Computed values

| Formula | Symmetry | Method | Atomic volume [A^3/atom] |
|---|---|---|---|
| B2 F8 Li1 Na1 | Amm2 | PET-MAD-S 1.6 (machine-learned potential) | 10.9 |